First-principles data

Q: What does r2SCAN with a full core hole give for an O atom (neighbours Ga at 1.89 Å (which has 4 O), Ga at 1.91 Å (4 O), Zn at 1.95 Å (4 O); 2.12 Å from the defect) at an O vacancy (charge +2; the missing O was bonded to 2 In and 1 Ga; nearest metals Ga at 2.0 Å, In at 2.4 Å, Zn at 2.8 Å, Ga at 2.8 Å and In at 2.8 Å) in reduced-density amorphous InGaZnO4 (ρ = 4.75 g cm⁻³) (remark: such values missed their lab check; a learned potential made the glass; includes a lasting rearrangement of the glass)?
A: The change in oxygen K-edge X-ray absorption onset energy from that of the same atom without the defect is 0.28 eV and the shift in the center of gravity of the O K-edge absorption relative to the same atom without the defect is -0.05 eV.